Computed values

Q: What does r2SCAN give for Hf on In's site in zinc-blende InAs [F-43m] (charge +1) (remark: the host's gap nearly or wholly closes in this functional)?
A: The Hf self-force constant (same in all directions) is 12.8 eV/Å².

Q: What does PBEsol give for the Hf(Ga) defect in 3C-gallium(III) phosphide (in the q = +1 charge state) (remark: from a small supercell, whose images affect the defect strongly)?
A: The Hf self-force constant (same in all directions) is 15.0 eV/Å².